* NbSi [P6_3/mmc]: LDA (remark: doubtful: it includes the strain energy of another functional's geometry) energy relative to the Cmmm phase -14.10 meV/atom